With binary-encounter-Bethe (BEB) theory on G0W0 levels//ωB97X-D3(BJ), we obtain for gaseous CH2CHO (name: vinoxy radical) (remark: not checked against measurements) a total electron-impact ionization cross section at 100 eV of 6.30 Å², a total electron-impact ionization cross section at 200 eV of 5.20 Å², a total electron-impact ionization cross section at 500 eV of 3.15 Å² and a total electron-impact ionization cross section at 1000 eV of 1.93 Å².
With binary-encounter-Bethe (BEB) theory on G0W0 levels//ωB97X-D3(BJ), we obtain for gaseous BH3(OH2) (name: aquatrihydridoboron) (remark: not checked against measurements) a total electron-impact ionization cross section at 100 eV of 5.72 Å², a total electron-impact ionization cross section at 200 eV of 4.54 Å², a total electron-impact ionization cross section at 500 eV of 2.67 Å² and a total electron-impact ionization cross section at 1000 eV of 1.62 Å².